Formula; Functional; Remark; Result
monolayer PdS2 stacked on monolayer PtTe2; r²SCAN+rVV10 with HSE06 band edges; -; CBO (PdS2 relative to PtTe2) -0.0589 eV
BN on antimonene; r²SCAN+rVV10 with HSE06 band edges; -; CBO (BN relative to antimonene) 2.27 eV
monolayer InSe stacked on monolayer HfSe3; r²SCAN+rVV10 with HSE06 band edges; -; CBO (InSe relative to HfSe3) 0.549 eV
MoSi2N4 on SnS; r²SCAN+rVV10 with HSE06 band edges; -; CBO (MoSi2N4 relative to SnS) -0.711 eV
monolayer arsenene stacked on monolayer MgAl2Se4; r²SCAN+rVV10 with HSE06 band edges; -; CBO (arsenene relative to MgAl2Se4) -0.303 eV
monolayer MoTe2 stacked on monolayer MoSe2; r²SCAN+rVV10 with HSE06 band edges; -; CBO (MoTe2 relative to MoSe2) 0.0453 eV
ScOBr on GeSe; r²SCAN+rVV10 with HSE06 band edges; -; CBO (ScOBr relative to GeSe) -0.117 eV
monolayer GeH stacked on monolayer SiH; r²SCAN+rVV10 with HSE06 band edges; -; CBO (GeH relative to SiH) -0.510 eV
GeS on MoTeS; r²SCAN+rVV10 with HSE06 band edges; -; CBO (GeS relative to MoTeS) 1.52 eV
monolayer WSe2 stacked on monolayer MoSi2N4; r²SCAN+rVV10 with HSE06 band edges; -; CBO (WSe2 relative to MoSi2N4) 0.0939 eV
CF on GeS; r²SCAN+rVV10 with HSE06 band edges; -; CBO (CF relative to GeS) -0.957 eV
monolayer ZrSSe stacked on monolayer MoSTe; r²SCAN+rVV10 with HSE06 band edges; unreliable, as it has next to no gap; CBO (ZrSSe relative to MoSTe) -1.19 eV
LaOBr on MoSi2N4; r²SCAN+rVV10 with HSE06 band edges; -; CBO (LaOBr relative to MoSi2N4) 1.21 eV
MoSTe on Mo0.25W0.75S2; r²SCAN+rVV10 with HSE06 band edges; -; CBO (MoSTe relative to Mo0.25W0.75S2) 0.606 eV
monolayer PtSeTe stacked on monolayer ZrNBr; r²SCAN+rVV10 with HSE06 band edges; -; CBO (PtSeTe relative to ZrNBr) 0.758 eV
monolayer ZnPS3 stacked on monolayer SnSe2; r²SCAN+rVV10 with HSE06 band edges; -; CBO (ZnPS3 relative to SnSe2) 1.70 eV
PtSSe on HfSe2; r²SCAN+rVV10 with HSE06 band edges; -; CBO (PtSSe relative to HfSe2) 0.828 eV
SnSe2 on BiBrTe; r²SCAN+rVV10 with HSE06 band edges; -; CBO (SnSe2 relative to BiBrTe) -0.500 eV
monolayer CaI2 stacked on monolayer WS2; r²SCAN+rVV10 with HSE06 band edges; -; CBO (CaI2 relative to WS2) 1.37 eV
monolayer PtSe2 stacked on monolayer phosphorene; r²SCAN+rVV10 with HSE06 band edges; -; CBO (PtSe2 relative to phosphorene) -0.228 eV
monolayer MgPSe3 stacked on monolayer MoSTe; r²SCAN+rVV10 with HSE06 band edges; -; CBO (MgPSe3 relative to MoSTe) -0.323 eV
monolayer phosphorene stacked on monolayer Bi2Te2Se; r²SCAN+rVV10 with HSE06 band edges; -; CBO (phosphorene relative to Bi2Te2Se) 1.16 eV
monolayer LaOBr stacked on monolayer SnS2; r²SCAN+rVV10 with HSE06 band edges; -; CBO (LaOBr relative to SnS2) 2.56 eV
monolayer PtSeTe stacked on monolayer MoTe2; r²SCAN+rVV10 with HSE06 band edges; -; CBO (PtSeTe relative to MoTe2) 0.0659 eV